Crystal; Space group; Case; Functional; Remark; Result
niobium phosphide (NbP); I41md; free-standing 0.67 nm thick (100) film, 4 atomic layers, 300 K, current along [010]; PBEsol on rescaled r2SCAN geometries; not checked against measurements; "ballistic Landauer conductance per width 4.16 G₀/nm; ballistic conductance normalised to cross-sectional area 0.485 ×10¹⁵ S/m²; ratio of ballistic conductance per cross-sectional area to that of the bulk 7.53; fraction of bulk conductivity at the same constant scattering time 4.41"
platinum (Pt); Fm-3m; free-standing 0.78 nm thick (100) film, 4 atomic layers, 300 K, current along [011]; RPBE on rescaled PBEsol geometries; not checked against measurements; "ballistic Landauer conductance per width 15.6 G₀/nm; ballistic conductance normalised to cross-sectional area 1.51 ×10¹⁵ S/m²; ratio of ballistic conductance per cross-sectional area to that of the bulk 0.752; fraction of bulk conductivity at the same constant scattering time 0.530"
TiSi2; Fddd; free-standing 0.87 nm thick (111) film, with a the shortest axis and c the longest, 14 atomic layers, both faces Si-terminated and cut 0.28 Å above the next Si layer, 300 K, current along [10-1]; RPBE on rescaled r2SCAN geometries; "not checked against measurements; partly reconstructed from the ideal cut"; "ballistic conductance per width G/W at -0.2 eV relative to the Fermi level 5.16 G₀/nm; ballistic conductance per width G/W at -0.1 eV relative to the Fermi level 4.54 G₀/nm; ballistic conductance per width G/W at +0.1 eV relative to the Fermi level 4.34 G₀/nm; ballistic conductance per width G/W at +0.2 eV relative to the Fermi level 4.06 G₀/nm"
rhodium (Rh); Fm-3m; free-standing 1.1 nm thick (111) film, 5 atomic layers, with 8 N atoms/nm² adsorbed in an ordered layer on the top face, 300 K, current along [1-21]; RPBE on rescaled r2SCAN geometries; "not checked against measurements; functionals differ widely on its moments"; "ballistic conductance per width G/W at -0.2 eV relative to the Fermi level 21.4 G₀/nm; ballistic conductance per width G/W at -0.1 eV relative to the Fermi level 23.1 G₀/nm; ballistic conductance per width G/W at +0.1 eV relative to the Fermi level 20.7 G₀/nm; ballistic conductance per width G/W at +0.2 eV relative to the Fermi level 20.2 G₀/nm"
AlPt; P213; free-standing 0.73 nm thick (100) film, 6 atomic layers, both faces Al/Pt-terminated and cut 0.92 Å above the next Al/Pt layer, 300 K, current along the less conductive in-plane <100> axis; RPBE on rescaled r2SCAN geometries; not checked against measurements; "ballistic Landauer conductance per width 4.58 G₀/nm; ballistic conductance normalised to cross-sectional area 0.479 ×10¹⁵ S/m²; ratio of ballistic conductance per cross-sectional area to that of the bulk 2.07; fraction of bulk conductivity at the same constant scattering time 1.90"
scandium trialuminide (Al3Sc); Pm-3m; free-standing 1.02 nm thick (100) film, 5 atomic layers, both faces Al-terminated, with 6 N atoms/nm² adsorbed in an ordered layer on the top face, 300 K, current along [010]; r2SCAN meta-GGA; not checked against measurements; "ballistic Landauer conductance per width 5.74 G₀/nm; ballistic conductance normalised to cross-sectional area 0.436 ×10¹⁵ S/m²; ratio of ballistic conductance per cross-sectional area to that of the bulk 0.750; fraction of bulk conductivity at the same constant scattering time 0.547; ballistic conductance normalised by that of the bare film for the same transport direction 0.816"
rhodium aluminide (RhAl); Pm-3m; free-standing 1.04 nm thick (100) film, 7 atomic layers, both faces Al-terminated, 300 K, current along [011]; PBEsol on rescaled r2SCAN geometries; "not checked against measurements; the relaxation wasn't fully converged; functionals differ widely on its moments"; "ballistic Landauer conductance per width 10.2 G₀/nm; ballistic conductance normalised to cross-sectional area 0.761 ×10¹⁵ S/m²; ratio of ballistic conductance per cross-sectional area to that of the bulk 1.80; fraction of bulk conductivity at the same constant scattering time 1.03; ratio of majority-spin to total ballistic conductance 58 %"
Ru; P63/mmc; free-standing 0.7 nm thick (10-10) film, 6 atomic layers, both faces Ru-terminated and cut 0.78 Å above the next layer, 300 K, current along [1-210]; PBEsol on rescaled r2SCAN geometries; "not checked against measurements; functionals differ widely on its moments"; "ballistic Landauer conductance per width 17.0 G₀/nm; ballistic conductance normalised to cross-sectional area 1.88 ×10¹⁵ S/m²; ratio of ballistic conductance per cross-sectional area to that of the bulk 1.28; fraction of bulk conductivity at the same constant scattering time 0.829"